Formula; Space group; Case; Theory; Remark; Highest phonon wavenumber at q = 0 (without LO–TO splitting) [cm⁻¹]
HgAu₂SiS₂Se₂; C2; -; PET-OMat-S (machine-learned potential); without LO-TO splitting; 463
Cd2YSbO6; R3; -; MACE-MPA-0 (machine-learned potential); without LO-TO splitting; 669
W2TiMoSi4; Pm; -; MACE-MPA-0 (machine-learned potential); without LO-TO splitting; 400
In₂Pd₃; I4/mmm; using the Pd₃Al₂ cell parameters; PET-OMat-S (machine-learned potential); without LO-TO splitting; 228
C15 Mg₂La; -; -; HSE06; without LO-TO splitting; 291
AgAl6; C2/m; -; PBEsol; without LO-TO splitting; 324
In₄LaCa; Imm2; -; HISS; without LO-TO splitting; 167
AuLiTe; P6₃mc; -; PET-MAD-S 1.6 (machine-learned potential); without LO-TO splitting; 219